First-principles data

At the r2SCAN level, BiMo2O8Tl [Pccm] shows a magnetic moment of 0.0 μB per atom.
At the r2SCAN+rVV10 level, Sr3Ga2As4 [C2/c] shows a magnetic moment of 0.0 μB per atom.
According to r2SCAN, YRhSe3 [Cmcm] has a magnetic moment of 0.0 μB per atom.
At the r2SCAN+D4 level, AsOSbSe2 [P2_1/c] shows a magnetic moment of 0.0 μB per atom.
At the r2SCAN level, PtTlAs [P213] shows a magnetic moment of 0.0 μB per atom.
At the r2SCAN level, F3HgRb [P6_3/mmc] shows a magnetic moment of 0.0 μB per atom.
At the r2SCAN+rVV10 level, F2La2OSe [R-3m] shows a magnetic moment of 0.0 μB per atom.
According to r2SCAN+rVV10, AsBiTh [I4/mmm] has a magnetic moment of 0.0 μB per atom.
At the vdW-DF3-opt2 level, SrSnS2 [Pm] shows a magnetic moment of 0.0 μB per atom.
According to r2SCAN, AuRhS2 [C2/m] has a magnetic moment of 0.0 μB per atom.
According to r2SCAN, OTeTh [P4/nmm] has a magnetic moment of 0.0 μB per atom.
At the PBE level, In4MgPt4 [R-3m] shows a magnetic moment of 0.0 μB per atom.
According to r2SCAN, Al5Pt4Si3 [I-42m] has a magnetic moment of 0.0 μB per atom.
At the r2SCAN level, AsKPt [P2_13] shows a magnetic moment of 0.0 μB per atom.
According to r2SCAN+rVV10, As4CdMg3Sr2 [P3m1] has a magnetic moment of 0.0 μB per atom.
According to HSE06, PON [Pnma] has a magnetic moment of 0.0 μB per atom.
According to r2SCAN+rVV10, BaO6Sb2 [P-31m] has a magnetic moment of 0.0 μB per atom.
According to r2SCAN, F11SmZr2 [Ibam] (remark: 4f moments left out) has a magnetic moment of 0.0 μB per atom.
At the r2SCAN level, CaMoN2 [P6_3/mmc] shows a magnetic moment of 0.0 μB per atom.
At the r2SCAN level, Cd2Pb [Fm-3m] shows a magnetic moment of 0.0 μB per atom.
At the rev-vdW-DF2 level, TiMoS5 [Pmn21] shows a magnetic moment of 0.0 μB per atom.
At the r2SCAN level, Ba3Ge3Ra2 [Fmmm] shows a magnetic moment of 0.0 μB per atom.
At the r2SCAN level, ThSn2O6 [P-31m] shows a magnetic moment of 0.0 μB per atom.
At the r2SCAN+rVV10 level, CuN2P [I-42d] shows a magnetic moment of 0.0 μB per atom.